a-SiO2 slab with 4.1 surface OH per nm², reaction OH* + EtSH → SEt* + H2O (EtSH = ethanethiol), 1.45 nm² surface unit cell / r2SCAN+rVV10 (remark: one patch of a glass that a learned potential made; the slab has a lower form) / Si–S bond length of the newly formed bond in the product 2.12 Å
Si0.5Ge0.5(100), with OH on each dimer's Si and H on its Ge, on alternate sides of the row, reaction OH* + BuSH → SBu* + H2O (BuSH = butanethiol), 1.22 nm² surface unit cell / r2SCAN+rVV10 (remark: one random arrangement of the alloy) / Si–S bond length of the newly formed bond in the product 2.15 Å
β-Si3N4(0001) surface with 6.0 NH2 groups and 6.0 NH groups per nm², etch step (*N)2(*NH)SiF + H2S(g) → (*N)2SiF(SH)···*NH2 (H2S adding across the Si-N back bond (to *NH)), 1.50 nm² supercell / r2SCAN+rVV10 / new Si-S bond length in the product 2.40 Å / new N-H bond length in the product 1.05 Å
NH2- and H-passivated Si(100)-(2×1) with one of each on every dimer and the NH2 groups lined up on a single side of the row, reaction NH2* + BuSH → SBu* + NH3 (BuSH = butanethiol), 1.18 nm² surface unit cell / r2SCAN+rVV10 / Si–S bond length of the newly formed bond in the product 2.16 Å